First-principles data

We ran r2SCAN+D3(BJ) on orthorhombic TaWMo2Se8 in Pmm2 (+0.75% isotropic strain within the (010) plane) and found that its lattice constant a is 3.367 Å, its lattice parameter b is 12.89 Å, its lattice parameter c is 5.833 Å, its density is 7.798 g/cm3, its mean NN distance is 2.542 Å and its shortest W nearest-neighbour distance is 2.537 Å.

We ran DFT (PBE) on hexagonal TaMo2C3 in P-6m2 and found that its lattice constant a is 2.958 Å, its lattice parameter c is 17.08 Å, its density is 10.49 g/cm3 and its mean NN distance is 2.204 Å.

We ran DFT (PBEsol) on cubic PbSnO3 in Pm-3m (under 10 GPa pressure) and found that its lattice constant a is 4.003 Å, its density is 9.682 g/cm3, its mean NN distance is 2.167 Å and its ⟨d⟩ from the Pb site to its 12 NNs is 2.830 Å. In the lab, PbSnO3 (phase not stated) at ambient pressure shows a density of 8.1 g/cm³.

When 21R-SiC is calculated with DFT (PBE), the lattice constant a is 3.095 Å, the lattice parameter c is 53.14 Å, the density is 3.172 g/cm3, the mean NN distance is 1.895 Å, the shortest Si nearest-neighbour distance is 1.894 Å and the largest Si–ligand distance in the first coordination shell is 1.903 Å. When it is measured, a = 3.08, c = 52.89 Å (21R). When SiC (phase not stated) is measured, the density is 3180 kg/m³.

We ran DFT (PBEsol) on rhombohedral ordered In0.5Al1.5O3 in R3 (-1% isotropic strain within the (0001) plane) and found that its lattice constant a is 4.915 Å, its lattice parameter c is 13.41 Å, its density is 5.182 g/cm3, its mean NN distance is 1.888 Å, its shortest In nearest-neighbour distance is 2.056 Å and its largest In–ligand distance in the first coordination shell is 2.273 Å.

When trigonal Al3P2As in P3m1 (uniaxial strain ∥ [0001]: +0.5%) is calculated with DFT (PBEsol), the lattice constant a is 3.913 Å, the lattice parameter c is 9.643 Å, the density is 2.828 g/cm3, the mean NN distance is 2.386 Å, the shortest P nearest-neighbour distance is 2.375 Å and the largest P–ligand distance in the first coordination shell is 2.388 Å.

We ran DFT (PBE) on LaCu2InO4 in C2/m (+1% biaxial strain in the (001) plane) and found that its lattice constant a is 11.81 Å, its lattice parameter b is 3.680 Å, its lattice parameter c is 6.202 Å, its density is 5.593 g/cm3, its mean NN distance is 1.951 Å and its shortest In nearest-neighbour distance is 2.193 Å.

We ran PBE+U on Pb2CrO4 in I41/acd and found that its lattice constant a is 5.417 Å and its lattice parameter c is 27.24 Å.

When V2SeS in C2/m (-1.5% uniaxial strain along [010]) is calculated with DFT (PBEsol), the lattice constant a is 13.54 Å, the lattice parameter b is 3.163 Å, the lattice parameter c is 5.715 Å, the density is 6.352 g/cm3, the mean NN distance is 2.357 Å and the shortest V nearest-neighbour distance is 2.283 Å.

We ran DFT (PBE) on orthorhombic ordered Ta0.25Nb0.75N in Pmm2 (uniaxial strain ∥ [010]: -1.5%) and found that its lattice constant a is 2.919 Å, its lattice parameter b is 2.869 Å, its lattice parameter c is 10.35 Å, its density is 9.878 g/cm3, its mean NN distance is 2.215 Å and its shortest Ta nearest-neighbour distance is 2.209 Å.

We ran DFT (PBEsol) on tetragonal Mo4MnFeB4 in P4/m and found that its lattice constant a is 5.723 Å, its lattice parameter c is 3.140 Å, its density is 8.684 g/cm3 and its mean NN distance is 2.121 Å.

When trigonal Zn6S5Se in P3m1 is calculated with DFT (PBEsol), the lattice constant a is 3.819 Å, the lattice parameter c is 18.75 Å, the density is 4.426 g/cm3, the mean NN distance is 2.327 Å, the shortest S nearest-neighbour distance is 2.309 Å and the largest S–ligand distance in the first coordination shell is 2.333 Å.

When monoclinic CdSnGe2O7 in C2 (-1.6% isotropic strain within the (001) plane) is calculated with DFT (r2SCAN), the lattice constant a is 6.802 Å, the lattice parameter b is 8.531 Å, the lattice parameter c is 4.936 Å, the density is 5.778 g/cm3, the mean NN distance is 1.814 Å and the shortest Sn nearest-neighbour distance is 2.037 Å.

When ilmenite-type ZnGeO3 in R-3 (under 3 GPa pressure) is calculated with DFT (PBEsol), the lattice constant a is 4.964 Å, the lattice parameter c is 13.72 Å, the density is 6.329 g/cm3, the mean NN distance is 1.895 Å, the shortest Ge nearest-neighbour distance is 1.873 Å and the largest Ge–ligand distance in the first coordination shell is 1.936 Å. Measurements on ZnGeO3 (ilmenite type, high-pressure phase, R-3) find a = 4.957, c = 13.86 Å.

We ran PBE+D3(BJ) on t-Te and found that its lattice constant a is 4.308 Å, its lattice parameter c is 5.956 Å, its density is 6.639 g/cm3, its mean NN distance is 2.930 Å, its shortest Te nearest-neighbour distance is 2.930 Å and its largest Te–ligand distance in the first coordination shell is 2.930 Å. When it is measured, a = 4.457, c = 5.927 Å (A8, hexagonal, 298 K) and the density is 6.2 g/cm³ (trigonal, 298 K).

We ran DFT (PBEsol) on Pt2Co2GeSi3 in Pm (+1.2% biaxial strain in the (001) plane) and found that its lattice constant a is 5.353 Å, its lattice parameter b is 3.488 Å, its lattice parameter c is 5.856 Å, its density is 10.10 g/cm3, its mean NN distance is 2.354 Å and its shortest Co nearest-neighbour distance is 2.325 Å.

We ran DFT (PBEsol) on rhombohedral Sb (+0.75% isotropic strain within the (11-20) plane) and found that its lattice constant a is 4.333 Å, its lattice parameter c is 11.11 Å, its density is 6.757 g/cm3, its mean NN distance is 2.918 Å, its shortest Sb nearest-neighbour distance is 2.918 Å and its largest Sb–ligand distance in the first coordination shell is 3.328 Å. Measurements on unstrained Sb (grey, rhombohedral, R-3m) find a = 4.308 Å. Measurements on unstrained Sb (rhombohedral, R-3m) find a density of 6.7 g/cm³ (293 K).

We ran DFT (PBEsol) on tetragonal Zn4ZrP2As2 in P4/mmm (-1% isotropic strain within the (001) plane) and found that its lattice constant a is 3.859 Å, its lattice parameter c is 11.44 Å, its density is 5.502 g/cm3, its mean NN distance is 2.448 Å, its shortest Zn nearest-neighbour distance is 2.343 Å and its largest Zn–ligand distance in the first coordination shell is 2.729 Å.

We ran DFT (PBE) on tetragonal ordered Ti0.5Zr0.5N in P4/mmm (under 2 GPa pressure) and found that its lattice constant a is 3.142 Å, its lattice parameter c is 4.431 Å, its density is 6.345 g/cm3, its mean NN distance is 2.215 Å, its shortest N nearest-neighbour distance is 2.215 Å and its largest N–ligand distance in the first coordination shell is 2.222 Å.

We ran DFT (PBEsol) on tetragonal Sr3HfSnO7 in I4mm (+0.75% isotropic strain within the (001) plane) and found that its lattice constant a is 4.114 Å, its lattice parameter c is 20.55 Å, its density is 6.416 g/cm3, its mean NN distance is 2.168 Å, its shortest Sr nearest-neighbour distance is 2.373 Å and its largest Sr–ligand distance in the first coordination shell is 2.909 Å.

We ran DFT-LDA on rhombohedral BaPb3 in R-3m (uniaxial strain ∥ [0001]: -1%) and found that its lattice constant a is 7.209 Å, its lattice parameter c is 24.94 Å, its density is 10.11 g/cm3, its mean NN distance is 3.325 Å, its shortest Ba nearest-neighbour distance is 3.535 Å and its largest Ba–ligand distance in the first coordination shell is 3.616 Å. In the lab, unstrained BaPb3 (Mg3In type, R-3m) shows a density of 9.62 g/cm³ (single crystal, X-ray density, single-crystal X-ray diffraction). In the lab, unstrained BaPb3 (hR36, R-3m) shows a = 7.298, c = 25.765 Å.

When W3MoS8 in Pmm2 is calculated with PBE+D3(BJ), the lattice constant a is 3.152 Å, the lattice parameter b is 12.11 Å, the lattice parameter c is 5.460 Å, the density is 7.202 g/cm3, the mean NN distance is 2.405 Å and the shortest Mo nearest-neighbour distance is 2.402 Å.

When monoclinic MgMn2Ga7Sn2 in C2/c is calculated with DFT (PBE), the lattice constant a is 9.463 Å, the lattice parameter b is 9.528 Å, the lattice parameter c is 9.777 Å and the lattice parameter β (conventional cell) is 93.30 deg.

We ran r2SCAN+D3(BJ) on CdI2-type MgI2 and found that its lattice constant a is 4.154 Å, its lattice parameter c is 6.903 Å, its density is 4.477 g/cm3, its mean NN distance is 2.921 Å, its shortest Mg nearest-neighbour distance is 2.921 Å and its largest Mg–ligand distance in the first coordination shell is 2.921 Å. Experiment gives it a = 4.14 Å (CdI2 type) and a density of 4.43 g/cm³ (298 K).

We ran DFT (PBEsol) on hexagonal ZrWC2 in P-6m2 (uniaxial strain ∥ [1-100]: +1.2%) and found that its lattice constant a is 3.063 Å, its lattice parameter c is 5.775 Å, its density is 10.67 g/cm3, its mean NN distance is 2.234 Å, its shortest Zr nearest-neighbour distance is 2.365 Å and its largest Zr–ligand distance in the first coordination shell is 2.365 Å.

We ran DFT (r2SCAN) on MgZnO2 in C2/m and found that its lattice constant a is 15.57 Å, its lattice parameter b is 2.998 Å, its lattice parameter c is 5.185 Å, its density is 5.310 g/cm3, its mean NN distance is 2.111 Å and its lattice parameter β (conventional cell) is 109.4 deg.

We ran DFT (PBE) on tetragonal BaSnO2S in P4/mmm and found that its lattice constant a is 4.276 Å, its lattice parameter c is 5.056 Å, its density is 5.750 g/cm3 and its mean NN distance is 2.393 Å.

When ScInAl2O6 in P-3m1 (-2% uniaxial strain along [11-20]) is calculated with DFT (PBEsol), the lattice constant a is 3.241 Å, the lattice parameter c is 11.76 Å, the density is 4.872 g/cm3, the mean NN distance is 1.921 Å, the shortest Al nearest-neighbour distance is 1.855 Å and the largest Al–ligand distance in the first coordination shell is 1.893 Å.

When RbTiOSe in Pmm2 is calculated with DFT (PBEsol), the lattice constant a is 3.525 Å, the lattice parameter b is 4.317 Å, the lattice parameter c is 6.487 Å, the density is 3.841 g/cm3 and the mean NN distance is 2.273 Å.

We ran DFT (PBE) on tetragonal CdPbS2 in P4/mmm and found that its lattice constant a is 4.085 Å, its lattice parameter c is 5.765 Å, its density is 6.622 g/cm3, its mean NN distance is 2.883 Å, its shortest S nearest-neighbour distance is 2.883 Å and its largest S–ligand distance in the first coordination shell is 2.889 Å.

We ran DFT (PBE) on PdAuAgBi in R-3m (at 10 GPa) and found that its lattice constant a is 4.683 Å, its lattice parameter c is 23.06 Å, its density is 14.11 g/cm3, its mean NN distance is 2.859 Å, its shortest Bi nearest-neighbour distance is 2.857 Å and its largest Bi–ligand distance in the first coordination shell is 2.890 Å.

When a free-standing 2D crystal of W2MoS5Se (uniaxial ε = +1% along the shortest lattice translation) is calculated with DFT (PBEsol), the lattice constant a is 5.535 Å, the lattice parameter b is 9.474 Å, the mean NN distance is 2.408 Å, the distance between the outermost atomic planes is 3.277 Å, the shortest S nearest-neighbour distance is 2.392 Å and the largest S–ligand distance in the first coordination shell is 2.407 Å.